Calculated properties

O interstitial at the asymmetric 64° (8 -9 1 12)/(3 2 -5 -18) grain boundary in hcp Ru (site ranked 151 of 159 by stability with a machine-learned interatomic potential (1 = most stable), 0.8 solute atoms/nm²) was studied in DFT-r2SCAN, where its shortest O-Ru distance equals 1.98 Å, its Bader charge of the O solute equals -1.06 e and its Voronoi volume of the O solute equals 8.8 Å³.